DFT results

[HSE06 + transition-state theory with r2SCAN prefactors] interstitial H in amorphous In-Si oxide (In:Si = 5:1), 155-atom sample no. 6 (remark: a learned potential made the glass; the activation energy is too high, to judge by measurements on In-Ga-Zn oxides): Ea(D) of the defect (q = +1, 100–400 °C) = 1.55 eV, lg(D0 / cm² s⁻¹), charge state +1, Arrhenius fit over 100–400 °C = -1.5
[r2SCAN + transition-state theory] H interstitial in amorphous In-Sn-Zn-O (In:Sn:Zn = 1:1:1), 150-atom sample no. 4 (remark: a learned potential made the glass; the activation energy is too high, to judge by measurements on In-Ga-Zn oxides): Ea(D) of the defect (q = +1, 100–400 °C) = 1.21 eV, lg(D0 / cm² s⁻¹), charge state +1, Arrhenius fit over 100–400 °C = -1.5
[HSE06 (relaxed in HSE06) + transition-state theory with r2SCAN prefactors] hydrogen interstitial (H_i) in amorphous Ga-Zn oxide with Ga:Zn = 1:5, 150-atom sample no. 2 (remark: a learned potential made the glass; the activation energy is too high, to judge by measurements): Ea(D) of the defect (q = +1, 100–400 °C) = 1.59 eV, lg(D0 / cm² s⁻¹), charge state +1, Arrhenius fit over 100–400 °C = -0.7
[HISS + transition-state theory with r2SCAN prefactors] an O vacancy in amorphous In-Ga oxide (In:Ga = 3:1), 180-atom sample no. 5 (remark: a learned potential made the glass; not checked against measurements; corrected for the glass's own relaxation): Ea(D) of the defect (q = +2, 100–400 °C) = 1.62 eV, lg(D0 / cm² s⁻¹), charge state +2, Arrhenius fit over 100–400 °C = -0.9
[DD-PBE0 + transition-state theory with r2SCAN prefactors] H interstitial in amorphous In-Sn-Zn-O (In:Sn:Zn = 4:1:1), 150-atom sample no. 5 (remark: a learned potential made the glass; the activation energy is too high, to judge by measurements on In-Ga-Zn oxides): Ea(D) of the defect (q = +1, 100–400 °C) = 1.23 eV, lg(D0 / cm² s⁻¹), charge state +1, Arrhenius fit over 100–400 °C = -1.3
[HSE06 + transition-state theory with r2SCAN prefactors] V_O defect in amorphous InGaZnO4 with a low density of 5.24 g/cm³, 168-atom sample no. 3 (remark: a learned potential made the glass; not checked against measurements; corrected for the glass's own relaxation): Ea(D) of the defect (q = +2, 100–400 °C) = 1.65 eV, lg(D0 / cm² s⁻¹), charge state +2, Arrhenius fit over 100–400 °C = -0.1